Calculated properties

Calculations on Ba2La2Nd2Mg3HfTa2O18 [P21/c] with r2SCAN yield an a-axis lattice thermal conductivity at 600 K (r2SCAN, phonon BTE) of 1.40 W/(m·K), a phonon thermal conductivity along b at 600 K from r²SCAN Boltzmann transport calculations of 1.29 W/(m·K), a phonon thermal conductivity along the c axis at 600 K from r2SCAN Boltzmann transport calculations of 1.43 W/(m·K), a κ-weighted median phonon MFP (r2SCAN, BTE, 600 K) of 11.9 nm, a r2SCAN-BTE orientationally averaged lattice thermal conductivity at 600 K in the isotopically pure limit of 1.37 W/(m·K) and a four-phonon contribution to the total scattering rate of heat-carrying phonons at 600 K (BTE, r2SCAN) of 18.4 %.
Calculations on AcTaO4 [Cmc21] with r2SCAN yield an a-axis lattice thermal conductivity at 600 K (r2SCAN, phonon BTE) of 3.00 W/(m·K), a phonon thermal conductivity along b at 600 K from r²SCAN Boltzmann transport calculations of 1.12 W/(m·K), a phonon thermal conductivity along the c axis at 600 K from r2SCAN Boltzmann transport calculations of 1.55 W/(m·K), a κ-weighted median phonon MFP (r2SCAN, BTE, 600 K) of 2.5 nm, a r2SCAN-BTE orientationally averaged lattice thermal conductivity at 600 K in the isotopically pure limit of 1.89 W/(m·K) and a four-phonon contribution to the total scattering rate of heat-carrying phonons at 600 K (BTE, r2SCAN) of 17.0 %.